When a (010) slab of W2Si [Fddd] (4.2 Å thick film) is calculated with r²SCAN+SOC, the density of states within about 0.2 eV of the Fermi level is 0.588 states/eV per atom.
We ran r²SCAN+SOC on BaMg3 [Fm-3m] and found that its density of states within about 0.2 eV of the Fermi level is 0.739 states/eV per atom.
We ran mBEEF on a (110) thin film of Ir2CoZn (around 8 Å in thickness) and found that its density of states within about 0.2 eV of the Fermi level is 0.791 states/eV per atom, its spin polarisation near the Fermi level is -21.89 % and its largest spin moment on one atom is 1.885 μB.
When a (10-10) slab of Ba2Ag3In6 [P-62m] (22.3 Å thick film) is calculated with DFT (PBEsol) (remark: doubtful), the density of states within about 0.2 eV of the Fermi level is 0.425 states/eV per atom.
We ran r2SCAN meta-GGA on the (10-10) surface of Hf2ZrMo3N6 [P-62m] (4.4 Å film) and found that its density of states within about 0.2 eV of the Fermi level is 0.646 states/eV per atom.
We ran v2-sregTM on Ga2AsSb [P21] and found that its density of states within about 0.2 eV of the Fermi level is 0.384 states/eV per atom.
When a (001) slab of ZrCoSi [Pnma] (7.0 Å thick film) is calculated with r²SCAN+SOC, the density of states within about 0.2 eV of the Fermi level is 0.928 states/eV per atom.
We ran DFT (PBEsol) on Pt2SnBi [P-6m2] and found that its density of states within about 0.2 eV of the Fermi level is 0.395 states/eV per atom and its mean Fermi velocity is 8.643 10⁵ m/s.
When a (001) thin film of TiCo (around 8 Å in thickness) is calculated with r2SCAN meta-GGA, the density of states within about 0.2 eV of the Fermi level is 0.799 states/eV per atom.
When the (11-20) surface of AgCu6 [R-3] (6.8 Å film) is calculated with HSE06 hybrid DFT, the density of states within about 0.2 eV of the Fermi level is 0.247 states/eV per atom.
When a (010) slab of Y2NiGe6 [Amm2] (4.0 Å thick film) is calculated with DFT (PBEsol), the density of states within about 0.2 eV of the Fermi level is 0.536 states/eV per atom.
When a (110) slab of VPd2Zn [P4/mmm] (7.7 Å thick film) is calculated with DFT-LDA (remark: doubtful), the density of states within about 0.2 eV of the Fermi level is 0.748 states/eV per atom and the spin polarisation near the Fermi level is 17.53 %.
We ran r2SCAN meta-GGA on Ti2VSi2 [P4/mbm] and found that its density of states within about 0.2 eV of the Fermi level is 0.495 states/eV per atom.
When a (110) slab of Ag4Al [I4/m] (9.0 Å thick film) is calculated with TASK (remark: doubtful), the density of states within about 0.2 eV of the Fermi level is 0.275 states/eV per atom.
When a (11-20) slab of ScHfP2 [R-3m] (12.9 Å thick film) is calculated with optPBE-vdW, the density of states within about 0.2 eV of the Fermi level is 0.463 states/eV per atom.
We ran DFT-LDA on a (110) slab of UNi2Sn [Fm-3m] (6.8 Å thick film) and found that its density of states within about 0.2 eV of the Fermi level is 2.040 states/eV per atom, its spin polarisation near the Fermi level is 52.29 % and its largest spin moment on one atom is 1.808 μB.